{"compound": "KAg3ZrSeS3", "space_group": "R3m, rhombohedral", "method": "MACE-MPA-0+D3(BJ) (machine-learned potential)", "remark": "doubtful: the cell and its end members may not have kept one structure", "KAg3ZrSe4–KAg3ZrS4 mixing energy (P-43m endmembers as reference) [meV atom⁻¹]": -20.37}